Compound	Space group	Case	Functional	Remark	Activation energy of diffusion with equilibrium vacancies (Ru-rich) [eV]	Activation energy of diffusion with equilibrium vacancies (Al-rich) [eV]
Ru₂Al₃	I4/mmm	palladium diffusing by the vacancy mechanism, Pd_Al + V_Al start, lowest-energy pair with Pd on the Ru site, rich limits from the elemental phases or spontaneous vacancy formation, competing phases ignored	PBEsol on r2SCAN geometries	the same calculation in r2SCAN missed its lab check; an upper bound; diffusion in real samples may be far faster	2.82	3.94